DFT results

Compound	System	Functional	Remark	Result
a free-standing (100) film of 6 cation layers cut from rutile (P42/mnm) SnO2	2×1 cell, with 2 NH3 taken up on each face per 30 Å² cell	LDA on r²SCAN+rVV10 geometries	not checked against measurements; sensitive to the arrangement of H	magnitude of the difference between its faces' vacuum levels 0.00 eV
free-standing HfO₂ slab (parent phase: tetragonal P42/nmc, orientation: (100), cation layers: 8)	indexed in a 3.6 × 3.6 × 5.2 Å basis, double-sided H₂O adsorption, 3 per side per 37 Å² cell	LDA on r²SCAN+rVV10 geometries	not checked against measurements; it may have no barrier to the lower form; some molecules are loosely bound and turn easily; sensitive to the arrangement of H; only metastable	magnitude of the difference between its faces' vacuum levels 0.01 eV
isolated slab with 5 metal-atom layers built from bulk P21/c Hf₀.₅Zr₀.₅O₂ in the (-111) orientation	cations ordered in alternating Hf and Zr planes, 5 H₂O per surface, in-plane cell area 44 Å²	r²SCAN on r²SCAN+rVV10 geometries	not checked against measurements; some molecules are loosely bound and turn easily; sensitive to the arrangement of H	magnitude of the difference between its faces' vacuum levels 0.09 eV
freestanding ZrO₂ membrane with (010) faces and 6 cation layers, derived from the polar oIII polymorph (Pca2_1)	polar axis: c, adsorbed H₂O: 1 per face, cell area: 27 Å²	r²SCAN+rVV10	not checked against measurements; sensitive to the arrangement of H	magnitude of the difference between its faces' vacuum levels 0.00 eV; change in ionisation energy from the bare film (from the bulk band edge, mean of both faces) -0.74 eV
a free-standing (01-12) film of 8 cation layers cut from α (corundum, R-3c) Al2O3	indexed on a 4.8 × 4.8 × 13.0 Å cell, with 3 H2O taken up on each face per 24 Å² cell	PBEsol on r²SCAN+rVV10 geometries	not checked against measurements; some molecules are loosely bound and turn easily; sensitive to the arrangement of H	magnitude of the difference between its faces' vacuum levels 0.00 eV
unsupported ultrathin film of rutile-phase TiO₂ (P42/mnm) consisting of 6 cation planes parallel to (101)	2×1 slab model with a 50 Å² cross section, 1 NH₃ added to each of its two faces	r²SCAN on r²SCAN+rVV10 geometries	not checked against measurements; sensitive to the arrangement of H	magnitude of the difference between its faces' vacuum levels 0.00 eV
a free-standing (110) film of 10 cation layers cut from rock salt (Fm-3m) MgO	2×2 cell, with 2 NH3 taken up on each face per 50 Å² cell	r²SCAN+rVV10	not checked against measurements; sensitive to the arrangement of H	magnitude of the difference between its faces' vacuum levels 0.01 eV; change in ionisation energy from the bare film (from the bulk band edge, mean of both faces) -0.04 eV
unsupported ultrathin film of rutile-phase GeO₂ (P42/mnm) consisting of 6 cation planes parallel to (101)	2×1 slab model with a 46 Å² cross section, 1 NH₃ added to each of its two faces	LDA on r²SCAN+rVV10 geometries	not checked against measurements; sensitive to the arrangement of H	magnitude of the difference between its faces' vacuum levels 0.00 eV